Simulation summary

r2SCAN predicts that Fe3Al3Si2 [P1] has a V/N of 12.3 Å³/atom.
r2SCAN gives CsMo2O6 [Cmmm, no. 65] a shear modulus of elasticity of 54 GPa and a tensile modulus of 137 GPa.
r²SCAN+rVV10 gives BrGe3Sc2 [Cmcm, no. 63] a bulk modulus K of 51 GPa.
r²SCAN+U+rVV10 predicts that F20Mo3Na2 [P-3, no. 147] has a shear modulus of elasticity of 4 GPa and a tensile modulus of 10 GPa.